DFT results

## AlGaHgSe2S2 (C2)
r²SCAN+rVV10 results
formation energy from the elements: -0.76 eV per atom

## GaRbH2 (Pnma)
DFT-HSE06 results
computed direct band gap: 2.20 eV
computed band gap with SOC: 2.11 eV

## PtRb2I4Br2 (I4/mmm)
r²SCAN+rVV10 results
E_hull: 8 meV/atom
cohesion energy: 2.83 eV per atom
mass density: 5.26 g cm⁻³
formation energy with SOC: -0.982 eV per atom

## RuFe4W (F-43m)
DFT-r2SCAN results
W spin moment magnitude (with SOC): 0.61 μB
Fe spin moment magnitude (with SOC): 2.55 μB
Ru spin moment magnitude (with SOC): 0.84 μB
net μ_spin (SOC): 9.91 μB per formula unit